## cubic diamond (C), defect pair of substitutional O and substitutional Ge, charge +1, spin 1/2, about Cs symmetry, nucleus: C with 4 C at 1.53 to 1.55 Å, 2.33 Å from the atom with the most spin
HSE06 results
isotropic HFCC for ¹³C: 29.1 MHz
anisotropic ¹³C HFC A_aniso (A∥ = A_iso + 2A_aniso): 3.66 MHz
net spin within the atom's Voronoi cell: 0.030 electrons
s contribution to the site's PAW-sphere spin magnetisation: 0.004 electrons
Np↑ − Np↓ in the atom's PAW sphere: 0.017 electrons

## 4H-SiC [P6_3mc], defect pair of Ti at the Si position and P at the C position, 4H polytype, charge 0, spin 1/2, on the quasi-cubic site of C and the quasi-cubic site of Si, about Cs symmetry, nucleus: C with 3 Si at 1.83 to 1.84 Å and 1 Ti at 2.04 Å, 2.04 Å from the atom with the most spin, mean of 2 alike
PBEsol on HSE06 geometries results
remark: not fully relaxed
isotropic HFCC for ¹³C: -5.36 MHz
anisotropic ¹³C HFC A_aniso (A∥ = A_iso + 2A_aniso): 2.60 MHz
net spin within the atom's Voronoi cell: 0.031 electrons